Computed values

compound & system & functional & remark & vacancy-mediated migration barrier of substitutional Zn on Cu sites along [$\bar{1}$01], as an Zn–vacancy pair [eV] & vacancy-mediated migration barrier of substitutional Zn on Cu sites along [1$\bar{2}$1], as an Zn–vacancy pair [eV] \\
\hline
Zn diffusion along the coincidence interface of Cu(111) with C-terminated 3C-SiC(-1-1-1) & near-coincidence 13:9 cell, rotated through 13.9°, SiC layer under -1.4% and -1.4% in-plane strain & r²SCAN & this method missed its lab check; an idealized interface & 0.68 & 0.68 \\